Calculated properties

optB86b-vdW gives a neutral Ag-site vacancy (V_Ag) in CuAgS (Cmcm) (supercell size: 24 atoms, reference: pure elements) (remark: doubtful: it includes the strain energy of another functional's geometry) a ΔEf of -0.06 eV.
HSE06 predicts that a Fe atom occupying an In lattice site (Fe_In) in rock-salt InN (Fm-3m) (1/16 substitution) (remark: doubtful: it includes the strain energy of another functional's geometry) has an energy of substitution of 0.18 eV.
TM predicts that GaPdNb (I4mm) has a calculated VBM–CBM gap of 0.00 eV.
r2SCAN predicts that a (110)-oriented AuSb surface (Fm-3m) (8.0 Å thin film) has an average nearest-neighbor distance of 2.778 Å, an extent of the slab's atomic coordinates along the surface normal of 5.911 Å and a closest atom–atom distance of 2.736 Å.
r2SCAN predicts that Zn3Sr2Ba2F14 (P3) has an E_f of -3.53 eV per atom.
HSE06 predicts that a (001)-oriented NiCaSi2 surface (Cmcm) (5.8 Å thin film) has a workfunction of 4.04 eV.
HISS predicts that a Ga atom occupying an In lattice site (Ga_In) in InMg2NaSe4 (I-42m) (1/5 substitution) has a calculated widest band gap in the vicinity of the Fermi level of 3.445 eV and a calculated E_LUMO − E_HOMO of 3.445 eV.
SCAN gives PbY15N16 (Im-3m) a calculated E_LUMO − E_HOMO of 0.000 eV.
optB88-vdW predicts that a thin film exposing the (110) face of ScNaCs2H6 (≈9 Å thick, H → Br substitution at the outermost H sites) has an ionization potential (IP) of 4.99 eV.
r²SCAN+D3(BJ) gives a nanosheet of W2NbS5Te (Cm) (1 layer thick) an energy of cleavage of 0.47 J/m2.
r²SCAN+D3(BJ)-ATM gives Cu2NbZr3 (P4/mmm) an E_f of -0.02 eV per atom.
r2SCAN gives α-Ti3C2Si a density of electronic states g(E) within roughly 0.4 eV on either side of the Fermi level of 0.298 states/eV per atom.
SevenNet-0+D3(BJ) (machine-learned potential) gives O substituting for N (site 2 of 8) in Zn3In2Ge3N8 (Pm) (1 in 16) an energy of substitution of -1.63 eV.
PBEsol gives SbAs2Se6 (C2/c) a closest atom–atom distance of 2.393 Å.
LDA gives rock-salt ZrN (Fm-3m) a density of electronic states g(E) within roughly 0.4 eV on either side of the Fermi level of 0.315 states/eV per atom.
r2SCAN predicts that Zn6HgCdTe7Se (Cm) has an E_f of -0.52 eV per atom.